{"formula": "one Cr atom on free-standing monolayer 1H-NbS2 with one S vacancy in the upper face", "xc": "r2SCAN+rVV10 on rev-vdW-DF2 geometries", "remark": "not checked against measurements; assumes that the spin changes freely; noisy, as this method makes the sheet falsely magnetic", "through-sheet diffusion barrier from above, starting at the landing site [eV]": 2.72, "penetration barrier from below, relative to the landing site [eV]": 2.72}
{"formula": "Pd single atom on divacancy-defective freestanding h-BN monolayer", "xc": "r2SCAN+rVV10", "remark": "not checked against measurements; leaving the opening costs more", "barrier to cross the sheet from its landing position [eV]": 0.77}
{"formula": "single Mo atom on freestanding graphene containing a C monovacancy at 4% biaxial tension", "xc": "r2SCAN+rVV10", "remark": "not checked against measurements; leaving the opening costs more", "barrier to cross the sheet from its landing position [eV]": 2.64}
{"formula": "free-standing monolayer 1H-MoS₂ at 4% biaxial tension with two S vacancies, one in each face and as close as possible, plus one adsorbed Ru atom", "xc": "HSE06+rVV10 on r2SCAN+rVV10 geometries", "remark": "not checked against measurements; assumes that the spin changes freely; leaving the opening costs more", "barrier to cross the sheet from its landing position [eV]": 0.87, "E_b for penetration through the sheet, from the most stable site [eV]": 0.70}
{"formula": "single Y atom on freestanding 1T-SnS₂ monolayer with two S vacancies at nearest sites on opposite faces", "xc": "HSE06+rVV10 on r2SCAN+rVV10 geometries", "remark": "not checked against measurements; a trap on the path costs more to leave", "barrier to cross the sheet from its landing position [eV]": 1.43}
{"formula": "isolated Ag atom on suspended defect-free graphene, strained 2% biaxially in tension", "xc": "rev-vdW-DF2 on r2SCAN+rVV10 geometries", "remark": "not checked against measurements", "barrier to cross the sheet from its landing position [eV]": 10.70}
{"formula": "one Br atom on suspended graphene with a hexagonal hexavacancy whose 6 edge carbons are substituted with N", "xc": "rev-vdW-DF2 on r2SCAN+rVV10 geometries", "remark": "r2SCAN+rVV10 missed the one such barrier measured; may not be converged; the atom probably desorbs more easily than it passes; partly strain, at r2SCAN+rVV10's lattice constant", "E_a for sheet penetration from the landing site [eV]": 0.53}
{"formula": "Ag adatom on free-standing single-layer 1H-MoS₂ with a 21.8° tilt boundary of 5- and 7-fold rings containing Mo-Mo bonds", "xc": "RPBE on r2SCAN+rVV10 geometries", "remark": "not checked against measurements", "barrier to cross the sheet from its landing position [eV]": 3.07}
{"formula": "one S atom on free-standing monolayer h-BN with a divacancy", "xc": "RPBE-D3(0) on r2SCAN+rVV10 geometries", "remark": "r2SCAN+rVV10 missed the one such barrier measured; bonds of the sheet break open; the top is no saddle, but the path's highest minimum; only between two bound sites, not for getting free; leaving the opening costs more; partly strain, at r2SCAN+rVV10's lattice constant", "E_a for sheet penetration from the landing site [eV]": 0.00}
{"formula": "single Fe atom on freestanding monolayer h-BN with one N vacancy", "xc": "HSE06+rVV10 on r2SCAN+rVV10 geometries", "remark": "not checked against measurements; leaving the opening costs more", "through-sheet diffusion barrier from above, starting at the landing site [eV]": 3.35, "penetration barrier from below, relative to the landing site [eV]": 3.35}
{"formula": "one Ga atom on free-standing monolayer 1T-HfS2 with one S vacancy in the upper face", "xc": "HSE06+rVV10 on r2SCAN+rVV10 geometries", "remark": "not checked against measurements", "through-sheet diffusion barrier from above, starting at the landing site [eV]": 2.65, "penetration barrier from below, relative to the landing site [eV]": 2.08}
{"formula": "single Zn atom on freestanding graphene with a divacancy whose 4 edge carbons each bind a single H", "xc": "rev-vdW-DF2 on r2SCAN+rVV10 geometries", "remark": "not checked against measurements", "barrier to cross the sheet from its landing position [eV]": 2.88}
{"formula": "single Cs atom on freestanding pristine monolayer 1H-MoTe₂", "xc": "rev-vdW-DF2 on r2SCAN+rVV10 geometries", "remark": "not checked against measurements", "barrier to cross the sheet from its landing position [eV]": 7.16, "E_b for penetration through the sheet, from the most stable site [eV]": 7.19}
{"formula": "one Ti atom on a free-standing 1H-TaS₂ sheet with an O impurity on one S site of the upper surface", "xc": "rev-vdW-DF2", "remark": "not checked against measurements", "through-sheet diffusion barrier from above, starting at the landing site [eV]": 3.41, "penetration barrier from below, relative to the landing site [eV]": 3.04}
{"formula": "single W atom on freestanding 1T-PtSe₂ monolayer with two Se vacancies at nearest sites on opposite faces", "xc": "r2SCAN+rVV10", "remark": "not checked against measurements; the atom falls into the opening, which then holds it; a hop in from further out wasn't calculated", "barrier to cross the sheet from its landing position [eV]": 0.00}
{"formula": "one Ir atom on free-standing monolayer h-BN with a single B vacancy, at 2% biaxial tension", "xc": "HSE06+rVV10 on r2SCAN+rVV10 geometries", "remark": "not checked against measurements; leaving the opening costs more", "barrier to cross the sheet from its landing position [eV]": 1.75}
{"formula": "single Ca atom on free-standing graphene with a double vacancy in its 555-777 reconstruction", "xc": "rev-vdW-DF2 on r2SCAN+rVV10 geometries", "remark": "not checked against measurements", "barrier to cross the sheet from its landing position [eV]": 8.22}
{"formula": "Al single atom on pristine InSe monolayer, free-standing", "xc": "rev-vdW-DF2 on r2SCAN+rVV10 geometries", "remark": "not checked against measurements", "barrier to cross the sheet from its landing position [eV]": 0.92}
{"formula": "one Pb atom on free-standing graphene with a divacancy whose 4 rim atoms each carry one H", "xc": "rev-vdW-DF2 on r2SCAN+rVV10 geometries", "remark": "not checked against measurements", "barrier to cross the sheet from its landing position [eV]": 3.71, "E_b for penetration through the sheet, from the most stable site [eV]": 3.80}
{"formula": "one Cu atom on defective free-standing monolayer 1H-MoS₂ (a single V_S in the upper face) under 4% biaxial tension", "xc": "rev-vdW-DF2 on r2SCAN+rVV10 geometries", "remark": "not checked against measurements; the top is a crossing of two electronic states; from below, a trap on the path costs more to leave", "through-sheet diffusion barrier from above, starting at the landing site [eV]": 2.86, "penetration barrier from below, relative to the landing site [eV]": 1.74}
{"formula": "one Ti atom on a free-standing 1H-MoSe₂ monolayer with a top-bottom Se vacancy pair at the closest possible separation", "xc": "RPBE on r2SCAN+rVV10 geometries", "remark": "not checked against measurements; leaving the opening costs more", "barrier to cross the sheet from its landing position [eV]": 2.27}
{"formula": "one H atom on ML h-BN (freestanding, no defects)", "xc": "rev-vdW-DF2 on r2SCAN+rVV10 geometries", "remark": "r2SCAN+rVV10 missed the one such barrier measured; bonds of the sheet break open; the atom probably desorbs more easily than it passes; partly strain, at r2SCAN+rVV10's lattice constant", "E_a for sheet penetration from the landing site [eV]": 2.89}
{"formula": "one Sn atom on free-standing monolayer 1H-MoS2 with two neighbouring S vacancies in the upper face", "xc": "RPBE on r2SCAN+rVV10 geometries", "remark": "not checked against measurements; assumes that the spin changes freely", "through-sheet diffusion barrier from above, starting at the landing site [eV]": 5.05, "penetration barrier from below, relative to the landing site [eV]": 3.82}
{"formula": "single In adatom on freestanding single-layer h-BN with an B-centred tetravacancy (central B and its three neighbours removed)", "xc": "RPBE on r2SCAN+rVV10 geometries", "remark": "not checked against measurements", "barrier to cross the sheet from its landing position [eV]": 3.31}